DFT results

[HSE06] trigonal tricalcium diantimonide (#164): calculated minimum vertical band gap = 1.566 eV
[GGA-PBEsol] trigonal Sr₂MgH₆ (#164): elastic stiffness coefficient c33 = 97.88 GPa, elastic stiffness coefficient c44 = 42.99 GPa, νH = 0.172, polycrystalline longitudinal elastic wave velocity vl = 5.630 km s⁻¹, transverse acoustic velocity vT in polycrystalline form = 3.544 km s⁻¹, Debye temperature derived from elastic moduli = 511.7 K
[GGA-PBEsol] GaB2N3 (P3m1): minimum optical phonon frequency ω_min at the Γ point (imaginary modes negative) = 200.3 cm^-1
[r²SCAN] SiGe4 (R3m) (remark: without LO-TO splitting): highest phonon wavenumber at q = 0 (without LO–TO splitting) = 405 cm^-1